Calculated properties

tetragonal CaLa$_{2}$S$_{4}$ [I$\bar{4}$2d, tetragonal] by r2SCAN shifted to the HSE06 gap => photon energy at which the direct absorption coefficient reaches 1 μm⁻¹ 3.30 eV, computed absorption onset relative to the band gap 0.24 eV, photon energy at which the direct absorption coefficient reaches 10 μm⁻¹ 3.64 eV, direct absorption coefficient at 589 nm 0.00 per μm, ideal solar conversion efficiency of a 0.5 micron thick PV cell without phonon-assisted absorption 2.3 %